Simulation summary

* tetragonal CuHg2GaSe4 [I-4]: r²SCAN+rVV10 mean atomic volume 25.0 Å^3/atom
* rhombohedral ScNbNi2Sn2 [R3m]: r²SCAN mean atomic volume 18.2 Å^3/atom